Simulation summary

Formula & Space group & Case & experiment & Theory & Result \\
\hline
Al$_6$P$_4$SbAs & Cm, no. 8 & - & - & PET-OMAD-S+D3(BJ) (machine-learned potential) & lowest ω$_{opt}$(Γ) (< 0 if imaginary) 69.86 cm^-1 \\
ordered Hf$_{0.5}$Ti$_{0.5}$O$_2$ & I$\bar{4}$m2, no. 119 & at p = 15 GPa & Hf0.5Ti0.5O2 (orthorhombic, Pbcn): refractive index 2.2 (film, at 550 nm, annealed, XPS Hf:Ti 0.38:0.62) & DFT-PBE & lowest ω$_{opt}$(Γ) (< 0 if imaginary) 53.54 cm^-1; mean electronic dielectric constant ε$_∞$ 5.367; directionally averaged long-wavelength refractive index 2.317; Δn (n$_e$ − n$_o$) -0.164 \\
ordered In$_{0.5}$Ga$_{0.5}$Sb & P3m1, no. 156 & -3% biaxial strain parallel to (0001) & - & PET-OMat-S (machine-learned potential) & lowest ω$_{opt}$(Γ) (< 0 if imaginary) 31.15 cm^-1 \\
In$_3$GaSe$_3$S & P3m1, no. 156 & - & - & DFT (LDA) & lowest ω$_{opt}$(Γ) (< 0 if imaginary) 19.30 cm^-1 \\
TiPtSi & Pnma, no. 62 & - & - & DFT-PBEsol & lowest ω$_{opt}$(Γ) (< 0 if imaginary) 77.85 cm^-1 \\
KSrNbTaO$_6$ & F$\bar{4}$3m, no. 216 & - & - & MACE-MPA-0 (machine-learned potential) & lowest ω$_{opt}$(Γ) (< 0 if imaginary) 48.32 cm^-1 \\
PbMgSe$_2$ & P3m1, no. 156 & - & - & PET-MAD-S 1.6 (machine-learned potential) & lowest ω$_{opt}$(Γ) (< 0 if imaginary) -29.11 cm^-1 \\
molybdic oxide-II & - & - & - & rVV10 & lowest ω$_{opt}$(Γ) (< 0 if imaginary) 92.02 cm^-1 \\
zinc-blende aluminium phosphide & F$\bar{4}$3m, no. 216 & +0.75% biaxial strain parallel to (001) & - & PET-OMAD-S (machine-learned potential) & lowest ω$_{opt}$(Γ) (< 0 if imaginary) 427.0 cm^-1 \\
PtCu5 & C2/m & - & - & SevenNet-0 (machine-learned potential) & lowest ω$_{opt}$(Γ) (< 0 if imaginary) 69.56 cm^-1 \\
ZnOsAs$_2$ & R3m, no. 160 & - & - & MACE-MPA-0 (machine-learned potential) & lowest ω$_{opt}$(Γ) (< 0 if imaginary) 46.31 cm^-1 \\
B$_2$NP & R3m, no. 160 & -0.8% biaxial strain parallel to (0001) & - & PET-OMAD-S (machine-learned potential) & lowest ω$_{opt}$(Γ) (< 0 if imaginary) 285.3 cm^-1 \\
Ba$_3$ZrRu$_2$O$_9$ & P$\bar{3}$m1, no. 164 & - & - & MACE-MPA-0 (machine-learned potential) & lowest ω$_{opt}$(Γ) (< 0 if imaginary) 94.15 cm^-1 \\
InAlSn$_4$O$_2$ & P$\bar{6}$m2, no. 187 & - & - & SevenNet-0 (machine-learned potential) & lowest ω$_{opt}$(Γ) (< 0 if imaginary) 13.74 cm^-1 \\
ordered Hg$_{0.5}$Zn$_{0.5}$Se & P2, no. 3 & - & - & MACE-MPA-0 (machine-learned potential) & lowest ω$_{opt}$(Γ) (< 0 if imaginary) 15.67 cm^-1 \\
theta-CuGa$_2$ & - & -2.25% biaxial strain in (001), no Poisson relaxation & - & DFT-r2SCAN & lowest ω$_{opt}$(Γ) (< 0 if imaginary) 79.59 cm^-1 \\